Calculated properties

hydroxylated m-HfO2(-111) with terminal and bridging OH coverages of 2.3 and 2.3 nm⁻², C atom (bonded to H and 2 C; one of 5 alike) of intact adsorbed PhSH, 0.76 nm⁻² coverage | HSE06 ΔSCF on r2SCAN+rVV10 geometries (remark: not checked against measurements) | core-level C 1s binding-energy shift (relative to C bonded to H and 2 C in gaseous PhSH, 1.39 and 1.39 Å from its heavy neighbours) -0.61 eV
α-cristobalite SiO2(101) with 4.9 single silanols per nm², C atom (in C16H36MgN4; bonded to H, N and 2 C; one of 4 alike) of reacted bis(N,N'-diisopropylacetamidinato)magnesium (turned into C16H36MgN4 (with H2 from the slab, on O)), coverage 0.61 per nm² | HSE06 ΔSCF on r2SCAN+rVV10 geometries (remark: not checked against measurements; other products may be lower) | core-level C 1s binding-energy shift (relative to C bonded to H, N and 2 C in gaseous Mg(iPr-amd)2) 1.05 eV
hydroxylated α-Al2O3(0001) surface with 15.3 bridging OH groups per nm², C atom (in C6H15O3Si; bonded to 3 H and C; one of 3 alike) of the adsorbed product of the step O-H* + Si(OEt)4 → O-Si(OEt)3* + EtOH, 0.73 nm⁻² coverage | PBEsol ΔSCF on r2SCAN+rVV10 geometries (remark: not checked against measurements; the product may have lower forms) | core-level C 1s binding-energy shift (relative to C bonded to 3 H and C in gaseous Si(OEt)4) -0.59 eV
Ru(0001), with a full layer of H in fcc hollows, C atom (in C2H2F3O2; bonded to H, 2 O and C) of reacted CF3COOH (turned into C2H2F3O2 (with H from the slab, on Ru)), coverage 0.99 per nm² | r2SCAN ΔSCF on r2SCAN+rVV10 geometries (remark: not checked against measurements; other products may be lower) | C 1s core-level shift relative to C bonded to 2 O and one C in gas-phase CF3COOH after adding the work function of the adsorbate-free surface -3.40 eV | initial-state contribution to the C 1s core-level shift relative to C bonded to 2 O and C in gas-phase CF3COOH (work function of the adsorbate-free surface added) -0.54 eV | final-state contribution ΔE_final to the C 1s BE shift from C bonded to 2 O and C in gaseous CF3COOH (vacuum-referenced by adding the adsorbate-free surface's work function) -2.86 eV
bare Mo(110), C atom (in CH3; bonded to 3 H, and to 3 Mo of the surface) of reacted SiMe3(NMe2) (split into C4H12NSi (on Mo) and CH3 (on Mo)), coverage 0.89 per nm² | RPBE ΔSCF on r2SCAN+rVV10 geometries (remark: not checked against measurements; other products may be lower) | C 1s BE shift from C attached to 3 H and one Si in TMSDMA vapor, after addition of the adsorbate-free substrate's work function -0.94 eV
Si(100)-(2×1), with one H on each dimer atom, C atom (in C5H6F3O2; bonded to 3 H and C) of reacted trifluoroacetylacetone (enol) (turned into C5H6F3O2 (with H from the slab, on Si)), coverage 0.85 per nm² | r2SCAN ΔSCF on r2SCAN+rVV10 geometries (remark: not checked against measurements; other products may be lower) | core-level C 1s binding-energy shift (relative to C bonded to 3 H and C in gaseous Htfac) -1.75 eV | initial-state part of the C 1s shift (relative to C bonded to 3 H and C in gaseous Htfac) -0.82 eV | final-state (screening) part of the C 1s shift (relative to C bonded to 3 H and C in gaseous Htfac) -0.93 eV
adsorbate-free Cu(111), C atom (bonded to 3 H, and to 3 Cu of the surface) of intact adsorbed CH3, 1.14 nm⁻² coverage | r2SCAN ΔSCF on r2SCAN+rVV10 geometries (remark: not checked against measurements) | ΔE_B(C 1s) relative to C bound to 4 H in CH4(g), with the adsorbate-free work function φ added to the Fermi-referenced E_B -2.38 eV | carbon 1s chemical shift (initial-state part, relative to carbon bonded to 4 H in CH4 vapour, after adding the work function of the surface without adsorbates) 1.75 eV | relaxation contribution to the C 1s chemical shift relative to C bonded to 4 H in the free CH4 molecule, after addition of the adsorbate-free substrate's work function -4.13 eV
adsorbate-free Ir(111), C atom (bonded to 2 H and C, and to Ir of the surface) of intact adsorbed AlEt3, 0.98 nm⁻² coverage | r2SCAN ΔSCF on r2SCAN+rVV10 geometries (remark: not checked against measurements; partly dissociated, with a bond stretched by over 18%) | core-level C 1s binding-energy shift (relative to C bonded to 2 H, C and Al in gaseous AlEt3, after adding the adsorbate-free surface's work function) 0.10 eV | initial-state part of the C 1s shift (relative to C bonded to 2 H, C and Al in gaseous AlEt3, after adding the adsorbate-free surface's work function) 2.94 eV | final-state (screening) part of the C 1s shift (relative to C bonded to 2 H, C and Al in gaseous AlEt3, after adding the adsorbate-free surface's work function) -2.84 eV